Compound, Method, Interface energy [J/m²]
TiSi2 on AlP(110), r²SCAN, 1.50
HfSi on InP(110), r²SCAN, 0.797
Os on ZnTe(001), r²SCAN, 2.13
Cu/GaSb(110) contact, r²SCAN, 0.858
Y₃Ge₅/Ga₂AsSb(001) contact, r²SCAN, -0.0589
Zn/Ga₂AsSb(001) contact, r²SCAN, 0.588
Hf2Si on Si(111), r²SCAN, 1.02
Dy/InAlP₂(110) contact, r²SCAN, -3.82
Gd₃Si₅/CdSe(0001̄) contact, r²SCAN, -1.10
TiGe2 on InGaAs2(001), r²SCAN, 0.994
Os on BAs(001), r²SCAN, 1.73
K/Ga₂AsSb(001) contact, r²SCAN, -0.733
HfN/BeTe(110) contact, r²SCAN, 1.18
ReSi/SiGe(100) contact, r²SCAN, 1.21
CaSi on SiGe(110), r²SCAN, 0.552
Li/Ga₂AsP(110) contact, r²SCAN, -2.47
Cd/CdTe(110) contact, r²SCAN, 0.539
Zr/GaAs(100) contact, r²SCAN, -1.93
Ag/InAs(100) contact, r²SCAN, 0.715
Ti2AlC on GaAs(001), r²SCAN, -0.149
ErSb/ZnSe(001) contact, r²SCAN, -0.163
Lu5Si3 on Ge(001), r²SCAN, 0.131
Er₃Si₅/CdS(0001) contact, r²SCAN, -1.50
Ni₃Si/Si(111) contact, r²SCAN, 0.600
NiSi/ZnSe(110) contact, r²SCAN, 1.46
CaSi/Ga₂AsSb(001) contact, r²SCAN, -0.391
Tb/Ga₂AsP(001) contact, r²SCAN, -3.96
HfGe2 on SiGe(001), r²SCAN, 1.03
Au/ZnS(001) contact, r²SCAN, 0.952
Cr3Si on AlGaSb2(110), r²SCAN, 1.87
ZrSi/CdSe(0001̄) contact, r²SCAN, -0.139
TiN/AlAs(001) contact, r²SCAN, 1.75